ordered In0.25Al0.75N (space group P3m1, #156), neutral indium vacancy, 32-atom cell by SCAN -> net μ_spin per cell 3 μ_B, largest single-site spin moment (m_max) 0.581 μ_B
SnSi5C6 (space group R3), neutral Si vacancy (site 3 of 3), 24-atom cell, from the pure elements by SevenNet-0 (machine-learned potential) -> formation enthalpy 7.98 eV
WZ AlAs by PBE0@PBE -> calculated bandgap energy 3.05 eV [experimental value: AlAs (F-43m): band gap = 2.16 eV (approximate)]
ZnTe, film, in (10-10) orientation,, about 11 Å thick by HSE06 -> electron affinity χ 3.05 eV
Pt3IrSi4 (space group Pm, #6), silicon-site antimony (site 4 of 4), 1 in 16 by PBEsol (remark: doubtful: it includes the strain energy of another functional's geometry) -> substitutional energy 1.87 eV
InGaB6Sb8 (space group Amm2) by r²SCAN -> DOS within ~0.4 eV of EF 0.061 states/eV per atom
(110) ordered W0.5Mo0.5Si2 surface (space group Imma, #74), 3.9 Å film by r²SCAN+SOC (remark: doubtful: it includes the strain energy of another functional's geometry) -> specific surface energy 2.51 J/m2
HgCd2Cl6 (space group C2/m, #12), two-dimensional structure, 2 layers by LDA -> E_vac − E_VBM 7.70 eV